DFT results

Within LDA, CdHgZn2S4 [Cm] is found to have a calculated smallest direct gap of 0.829 eV.
Within r2SCAN+rVV10, intermetallic Hf₂AgNi [Amm2, No. 38] is found to have a density of states within about 0.2 eV of the Fermi level of 0.994 states/eV per atom and a mean Fermi velocity of 2.445 10⁵ m/s.
Nd1 O1 Sb1 Ta1 [P4/nmm, No. 129] was studied in HSE, where its density of states within about 0.2 eV of the Fermi level equals 0.894 states/eV per atom, its spin polarisation near the Fermi level equals 87.71 % and its largest spin moment on one atom equals 3.020 μB.
C2 Mo1 N2 Zr3 [P6̄m2, No. 187] was studied in PET-OMAD-S (machine-learned potential), where its shear modulus (Hill average) equals 148.4 GPa, its Young's modulus (Hill average) equals 371.2 GPa, its elastic constant C11 equals 452.4 GPa, its elastic constant C12 equals 149.4 GPa, its elastic constant C13 equals 133.3 GPa and its elastic constant C33 equals 496.6 GPa.
Within GGA-PBEsol, Bi1 S6 Sb1 Y2 [Pm, No. 6] (remark: doubtful) is found to have a static dielectric constant of 29.
Within GGA-PBEsol, intermetallic MoWIrCu [F222, No. 22] is found to have a calculated band gap of 0.0 eV.
Within GGA-PBEsol, Al3 As1 P2 [Imm2, No. 44] is found to have a formation energy of -0.5 eV per atom.
Mg1 Se2 Te2 Zn3 [P3m1, No. 156] was studied in PET-MAD-S 1.6 (machine-learned potential), where its elastic constant C44 equals 17.57 GPa, its Poisson's ratio (Hill average) equals 0.300, its longitudinal speed of sound in a polycrystal equals 3.941 km/s, its transverse speed of sound in a polycrystal equals 2.105 km/s and its elastic Debye temperature equals 234.3 K.
Within r²SCAN, Ge1 Si1 [P6₃/mmc, No. 194] is found to have a density of 4.710 g/cm³, a mean distance to the nearest neighbour of 2.610 Å, a lattice constant a of 3.743 Å, a lattice constant c of 5.853 Å and a shortest distance from Si to another atom of 2.610 Å.
Within PET-OMat-S (machine-learned potential), scandium rhodium copper silicide (ScRhCuSi₂) [I4̄m2, No. 119] is found to have a formation energy of -0.7 eV per atom.
Within GGA-PBEsol, CdSnO3 [P21/m] (-2.25% uniaxial strain along [010], other dimensions held) is found to have a lowest optical phonon at the zone centre (negative if imaginary) of 52.26 cm⁻¹.
Within PBE0, strontium nickel fluoride (SrNiF₆) [R3̄m, No. 166] (-4.5% biaxial strain in the (11-20) plane) is found to have a calculated band gap of 4.6 eV.
Within HSE, intermetallic Y₂Ir₂Cu [Immm, No. 71] is found to have a volume of 20 Å³ per atom.
Within GGA-PBEsol, La2InFeO6 [R-3] (remark: not the ground state; without LO-TO splitting) is found to have a highest zone-center phonon of 632 cm⁻¹.
Y3Zn2Ga [P4/mmm] was studied in SevenNet-0 (machine-learned potential), where its elastic constant C44 equals 20.19 GPa, its Poisson's ratio (Hill average) equals 0.361, its longitudinal speed of sound in a polycrystal equals 3.976 km/s, its transverse speed of sound in a polycrystal equals 1.854 km/s and its elastic Debye temperature equals 218.4 K.
Ag2 Cd1 Se1 Si1 Te3 [Cm, No. 8] was studied in SevenNet-l3i5 (machine-learned potential), where its formation energy equals -0.2 eV per atom.
Measurements on InPO4 (Cmcm) find a refractive index of 1.618 (orthorhombic, middle principal value). Within r2SCAN+D3(BJ), CrVO4-type InPO₄ (remark: doubtful: it relaxed to a cell whose proportions differ from the given one's by over 8%) is found to have a lowest optical phonon at the zone centre (negative if imaginary) of 68.69 cm⁻¹, a mean electronic relative permittivity of 3.284 and a long-wavelength refractive index (mean over directions) of 1.812.
Within PET-OMAD-S (machine-learned potential), intermetallic V₂MoAl [P4₂/mmc, No. 131] is found to have an elastic constant C44 of 63.08 GPa, a Poisson's ratio (Hill average) of 0.320, a longitudinal speed of sound in a polycrystal of 6.379 km/s, a transverse speed of sound in a polycrystal of 3.283 km/s and an elastic Debye temperature of 455.0 K.
Within LDA (VWN), lithium zirconium ruthenium phosphide (LiZrRuP) [F4̄3m, No. 216] is found to have a calculated smallest direct gap of 1.752 eV.
titanium indium oxide (Ti₆In₂O) [P4/mmm, No. 123] was studied in MACE-MPA-0 (machine-learned potential), where its lowest optical phonon at the zone centre (negative if imaginary) equals 107.3 cm⁻¹.
Within SCAN, intermetallic HfAuAl [F4̄3m, No. 216] (remark: doubtful: it includes the strain energy of another functional's geometry) is found to have a formation energy of -0.8 eV per atom.
intermetallic Ru₂Cu [R32, No. 155] (on the lattice of Ru2Pt) was studied in WC, where its density of states within about 0.2 eV of the Fermi level equals 1.446 states/eV per atom.
Within r²SCAN, nickel boride (Ni₂B) [P6₃/mmc, No. 194] (remark: without LO-TO splitting) is found to have a highest zone-center phonon of 668 cm⁻¹.
Nb1 Pt2 S6 Se2 Ta1 [Cm, No. 8] was studied in SCAN+rVV10, where its formation energy equals -0.7 eV per atom.
Within PBEsol on HSE06 bands+SOC, Cd1 Mg1 S1 Te1 [R3m, No. 160] (+2% biaxial strain in the (0001) plane) (remark: doubtful) is found to have an electron mobility at 300 K (mean over directions) of 330.7 cm²/(V s), an electron mobility at 300 K (in the strained plane, on average) of 321.6 cm²/(V s), an electron mobility at 300 K (normal to the strained plane) of 348.8 cm²/(V s), a hole mobility at 300 K (mean over directions) of 83.58 cm²/(V s), a hole mobility at 300 K (in the strained plane, on average) of 121.2 cm²/(V s) and a hole mobility at 300 K (normal to the strained plane) of 8.240 cm²/(V s).
LaPdAgGa2 [I-4m2] was studied in GGA-PBEsol, where its density of states within about 0.2 eV of the Fermi level equals 0.808 states/eV per atom, its shear modulus (Hill average) equals 20.84 GPa, its Young's modulus (Hill average) equals 58.31 GPa, its elastic constant C11 equals 117.8 GPa, its elastic constant C12 equals 76.17 GPa and its elastic constant C13 equals 91.46 GPa.
Within DD-PBE0, BaScAgS2Se [Cmcm] (at 3 GPa) is found to have a calculated band gap of 1.9 eV.
intermetallic HfCu₄Ga [F4̄3m, No. 216] was studied in MACE-MPA-0 (machine-learned potential), where its bulk modulus equals 126 GPa.
Within LDA, LaSnC [P4/nmm] is found to have a calculated band gap of 0.0 eV.
Within PET-OMAD-S (machine-learned potential), strontium calcium sulfide (Sr₂CaS₃) [P3̄m1, No. 164] (remark: without LO-TO splitting) is found to have a highest zone-center phonon of 288 cm⁻¹.
Within HSE, Ba2MgInZn2Ga4 [C222] (-1.5% biaxial strain in the (001) plane) is found to have a volume of 24 Å³ per atom.
Within rMS-RPBEl, ScInAl2O6 [P-3m1] is found to have a calculated band gap of 3.1 eV.